## NbB3O7 (Cmm2)
r2SCAN results
volumetric mass density: 4.01 g/cc
ΔE vs. competing phases: 145 meV/atom
atomisation energy per atom: 6.62 eV per atom

## MgHfN2 (P3m1)
r2SCAN results
mean atomic volume: 12 Å3/atom

## K2HfGeO5 (Cmcm)
r2SCAN+rVV10 results
mean atomic volume: 14 Å3/atom

## Mn2Pd3Pb (P4/nmm)
r2SCAN results
volumetric mass density: 9.89 g/cc
ΔE vs. competing phases: 67 meV/atom
atomisation energy per atom: 3.99 eV per atom
density of states at the Fermi level: 0.25 per eV per atom